DFT results

- VWMoRu (F-43m): SevenNet-l3i5 (machine-learned potential) cell volume per atom 15.0 Å³ per atom
- Ti2NbIn (Fm-3m), Pb(In), 1/8 substitution: DFT-HSE06 DOS near E_F (about ±0.4 eV) 0.698 states/eV per atom
- Ga7As5Sb2 (R3m): PET-OMat-S+D3(BJ) (machine-learned potential) elastic stiffness constant C44 31.62 GPa, Poisson's ratio (Hill) 0.252, estimated Vickers hardness (empirical correlation) 5.348 GPa
- ZnCo3Te4O12 (P-1): DFT-HSE06 (remark: not the ground state) mean interatomic distance between zinc and its 6 nearest neighbouring atoms 2.178 angstrom